DFT results

Compound, Symmetry, Case, Functional, Result
In4AlPSb4 (100) surface, #44, 4.4 Å thick layer, DFT (PBEsol), E_vac − E_CBM 3.81 eV
LaAg2Al3, #191, "Zr_La defect, 1 out of 9", r2SCAN-L, density of states within about 0.4 eV of the Fermi energy 0.314 states/eV per atom
TaW2Mo, -, "(010)-oriented film, slab thickness of about 11 Å, indexed in the ordered cell, Mo atoms nearest the surface replaced with Nb", MS-PBEl, WF 4.63 eV
Cu2CoCrO4, #12, -, HSE06 hybrid DFT, calculated widest gap in the density of states around EF 2.616 eV; calculated energy gap between occupied and unoccupied states 2.616 eV; maximum local spin moment 2.577 Bohr magnetons
SnHgS2 (11-20) surface, #166, 7.3 Å thick layer, r2SCAN meta-GGA, calculated band-gap energy 1.75 eV
LiNbO3-type magnesium titanate, #161, "Ta_Ti defect, 1 out of 8", r2SCAN meta-GGA, "length of lattice vector a 5.087 Å; c-axis lattice parameter 13.77 Å; ⟨dNN⟩ (dopant site, 3-fold coordination) 1.916 Å; relative change in mean atomic volume 1.084 %"
Ta3MnRu2, #123, -, r2SCAN meta-GGA, density of states within about 0.4 eV of the Fermi energy 0.701 states/eV per atom
X2-Y2SiO5, C2/c, "Pb substituting for Y (6-fold site), 1 in 8", MS0, total spin moment ms of the cell 1 Bohr magnetons; maximum local spin moment 0.287 Bohr magnetons